At the HSE06 hybrid DFT level, Ba4SbI5 (100) (C2/m) (d_slab = 10.1 Å) shows a surface energy σ of 0.08 J/m^2. At the r2SCAN meta-GGA level, the (11-20) surface of Ca2Au2PSb (P3m1) (6.7 Å film) (remark: doubtful: it includes the strain energy of another functional's geometry) shows a surface energy σ of 0.53 J/m^2. At the r2SCAN meta-GGA level, GaAuCa2 (110) (Fm-3m) (d_slab = 7.6 Å) shows a surface energy σ of 0.77 J/m^2. At the DFT (PBEsol) level, Zr5C2N3 (110) (I4/mmm) (d_slab = 6.9 Å) shows a surface energy σ of 1.66 J/m^2. According to rev-vdW-DF2, the (101) surface of TlSe-type TlInTe2 (I4/mcm) (5.4 Å film) (remark: doubtful: it includes the strain energy of another functional's geometry) has a surface energy σ of 0.32 J/m^2. At the MACE-MPA-0 (machine-learned potential) level, Rh2Si (100) (Pnma) (d_slab = 10.7 Å) shows a surface energy σ of 2.26 J/m^2. At the HSE06 hybrid DFT level, the (11-20) surface of Ge5SSe3Te (R3m) (5.9 Å film) shows a surface energy σ of 0.29 J/m^2. At the DFT (PBEsol) level, Ga2Gd (11-20) (P6/mmm) (d_slab = 4.2 Å) shows a surface energy σ of 1.37 J/m^2. At the HSE06 hybrid DFT level, Hf2Sc3N4 (001) (C2/m) (d_slab = 6.7 Å) (remark: doubtful: it includes the strain energy of another functional's geometry) shows a surface energy σ of 2.16 J/m^2. According to DFT (PBEsol), InCaCsBr6 (11-20) (P312) (d_slab = 10.8 Å) has a surface energy σ of 0.15 J/m^2. According to DFT (PBEsol), La4SrTe5 (100) (I4/mmm) (d_slab = 9.1 Å) has a surface energy σ of 0.78 J/m^2. According to DFT (PBEsol), Zn2Cd3S3Te2 (100) (I-4m2) (d_slab = 8.4 Å) has a surface energy σ of 0.32 J/m^2. According to r2SCAN+D4+SOC, SrBaNCl (11-20) (R3m) (d_slab = 7.9 Å) has a surface energy σ of 0.63 J/m^2. At the HSE06 hybrid DFT level, CuTiSb (001) (I4/mmm) (d_slab = 13.4 Å) (remark: doubtful: it includes the strain energy of another functional's geometry) shows a surface energy σ of 0.88 J/m^2. According to HSE06 hybrid DFT, the (110) surface of MnGa2O4 (C2/m) (5.7 Å film) (remark: not the ground state) has a surface energy σ of 0.80 J/m^2. According to DFT-LDA, WV2 (10-10) (P-3m1) (d_slab = 14.7 Å) (remark: doubtful: it includes the strain energy of another functional's geometry) has a surface energy σ of 3.26 J/m^2.